Calculated properties

- a stack of monoclinic ZrO2(010) between TiN(001) electrodes, interface 1: HSE06 (remark: one small model of the interface; this method failed its lab check) metal–dielectric conduction band offset (CBO) relative to E_F 0.57 eV
- stack of monoclinic HfO2(010) between TiN(001) electrodes, interface (2): PBEsol (remark: one small model of the interface; the same calculation in HSE06 failed its lab check) metal–dielectric conduction band offset (CBO) relative to E_F 0.61 eV